Simulation summary

Q: What does DFT-PBEsol give for orthorhombic CaGeO3 perovskite ((100) biaxial strain, ε = -2.25%) (remark: without LO-TO splitting)?
A: The top optical phonon is 784 cm⁻¹.

Task: estimate the PET-OMAD-S (machine-learned potential) result for In7P4As3 [R3m, no. 160] (remark: without LO-TO splitting).
Answer: top optical phonon 320 cm⁻¹

Q: What does N12 give for La2O2ClI [P4mm, no. 99]?
A: The volume is 23.0 Å³ per atom.

Q: What does OFR2 give for ZrFe4Pd [F-43m, no. 216]?
A: The density of states within about 0.2 eV of the Fermi level is 0.805 states/eV per atom, the spin polarisation near the Fermi level is -25.88 % and the largest spin moment on one atom is 2.179 μB.

Q: What does PET-OMat-S (machine-learned potential) give for Sr2ZnCd3Ga2Si2 [C2]?
A: The volume is 22.6 Å³ per atom.

Q: What does DFT (LDA) give for In2BiSbSe4 [P2/m]?
A: The lowest optical phonon at the zone centre (negative if imaginary) is 46.40 cm⁻¹.

Q: What does optB86b-vdW give for CrIr3 [Pm-3m, no. 221] (ε_[111] = +1%, uniaxial)?
A: The density of states within about 0.2 eV of the Fermi level is 0.743 states/eV per atom, the mean Fermi velocity is 5.469 10⁵ m/s, the spin polarisation near the Fermi level is 41.75 %, the largest spin moment on one atom is 1.686 μB, the energy relative to the unstrained cell is 2.653 meV/atom and the uniaxial stress, positive in tension is 6.276 GPa.

Q: What does DFT (LDA) give for Sn3InO [Pm-3m]?
A: The density of states within about 0.4 eV of the Fermi level is 0.351 states/eV per atom.

Task: estimate the DFT (r2SCAN) result for Er3InO [Pm-3m].
Answer: density of states within about 0.2 eV of the Fermi level 1.431 states/eV per atom, spin polarisation near the Fermi level -71.40 % and largest spin moment on one atom 2.611 μB

Task: estimate the DFT (r2SCAN) result for Ti2WAu [Ama2, no. 40] (remark: doubtful: the average over energy may be far from the value at the Fermi level itself, and can even change the other way).
Answer: density of states within about 0.2 eV of the Fermi level 0.659 states/eV per atom

Task: estimate the DFT-PBEsol result for AlBAs2 [P-4m2] (+1% biaxial strain in the (001) plane).
Answer: volume 18.3 Å³ per atom

Task: estimate the DFT-PBEsol result for Co2VSi2 [I4/mmm, no. 139].
Answer: volume 12.0 Å³ per atom